Calculated properties

Task: estimate the r2SCAN meta-GGA result for a (311̄) slab of Mg₂NiTa₂O₈ (C2/c, no. 15).
Answer: surface energy per unit area 1.28 J/m2

Q: What does r2SCAN+rVV10 give for a (0001) slab of Ta₂Be₃Zn (P6₃/mmc, no. 194)?
A: The surface energy per unit area is 2.87 J/m2.

Q: What does r2SCAN meta-GGA give for Ni3As2 (P-4m2)?
A: The calculated VBM–CBM gap is 0.00 eV.

Task: estimate the r2SCAN meta-GGA result for the (10-10) surface of Mg3Pd (P63/mmc).
Answer: surface energy per unit area 0.97 J/m2